Compound	Symmetry	Case	Method	Remark	Result
tetragonal Al10PtNiTi2	I4/mmm	-	hybrid DFT (HSE06)	-	V/N 15.8 Å3/atom
monoclinic V2ZrHf2Se10	C2/m	-	r2SCAN+D3(BJ)	-	V/N 23.3 Å3/atom
rhombohedral sodium hexafluorobismuthate (NaBiF6)	R-3	point defect Ba_Na, 1 out of 4	r2SCAN+D3(BJ)	-	substitution energy -3.67 eV
cubic SnRbCsBr6	F-43m	-	DFT-LDA	doubtful	harmonic mean of the directional hole effective masses 0.954 mₑ